{"formula": "N₂ on rutile-phase SnO₂(110) bearing 4.7 singly coordinated OH and 4.7 bridging OH per nm²", "case": "coverage 0.78 per nm², intact", "xc": "r2SCAN+rVV10", "surface deformation energy [eV]": 0.01, "E(adsorbate in adsorbed geometry) − E(relaxed free adsorbate) [eV]": 0.00, "interaction energy between the distorted adsorbate and distorted surface [eV]": -0.16, "nonlocal dispersion contribution to the adsorption energy [eV]": -0.10, "ΔZPE_ads [eV]": 0.02, "top harmonic vibrational wavenumber of the adsorbate [1/cm]": 2429}
{"formula": "gaseous TiCp(OH)3", "case": "name: (cyclopentadienyl)trihydroxotitanium", "xc": "ωB97X-D3(BJ)", "zero-point energy correction [eV]": 3.398}